Computed values

Task: estimate the r²SCAN+D4 result for RhTeI [P3m1].
Answer: formation energy -0.41 eV atom⁻¹

Task: estimate the PBEsol result for Li₅Pt₂H₁₂ [R3̄m].
Answer: formation energy -0.40 eV atom⁻¹

Q: What does r2SCAN give for BaSbO2Cl [Cmcm]?
A: The formation energy is -2.33 eV atom⁻¹.

Task: estimate the r2SCAN result for hexagonal LaBr3 [P63/m].
Answer: formation energy -2.30 eV atom⁻¹
Experimentally, LaBr3 (P63/m) has a formation enthalpy of -907.2 kJ/mol.

Task: estimate the r²SCAN+rVV10 result for CuTeI [P4₁22].
Answer: formation energy -0.13 eV atom⁻¹

Q: What does r2SCAN give for VSiO₃ [R3̄]?
A: The formation energy is -2.63 eV atom⁻¹.

Q: What does r²SCAN+rVV10 give for Bi₂Zr₅S₁₃ [R3̄m]?
A: The formation energy is -1.42 eV atom⁻¹.

Task: estimate the r2SCAN result for K₂Cd₃Sn₂ [I2₁3] (no spin).
Answer: formation energy -0.07 eV atom⁻¹

Q: What does r2SCAN give for CmTa4C5 [R-3m]?
A: The formation energy is -0.60 eV atom⁻¹.

Task: estimate the r²SCAN+D3 result for CuMg(OH)4 [Pm].
Answer: formation energy -1.34 eV atom⁻¹

Task: estimate the PBE result for GdScRh₂ [P4/mmm].
Answer: formation energy -0.49 eV atom⁻¹

Q: What does r²SCAN+rVV10 give for KNaSb₂S₄ [P1]?
A: The formation energy is -0.79 eV atom⁻¹.

Q: What does r2SCAN give for LaIrGa [P6̄2m] (no spin)?
A: The formation energy is -0.82 eV atom⁻¹.

Q: What does r2SCAN give for YHfSn [Pnma]?
A: The formation energy is -0.54 eV atom⁻¹.

Task: estimate the PBE result for Li₅MgGe₂ [Pmmn].
Answer: formation energy -0.31 eV atom⁻¹

Q: What does r2SCAN give for La₃Mn₂Si₂H₄ [I4/mmm]?
A: The formation energy is -0.71 eV atom⁻¹.